DFT-HSE06 run on an O vacancy with added H and OH near the interface of SiO2 on Si(001) (model 3), 5.6 Å into the amorphous SiO2 from interface 1 (remark: one site in one model; shallow levels aren't counted; a lower structure may be missing) finished: charge state stable for all Fermi levels in the Si band gap = 0.00 e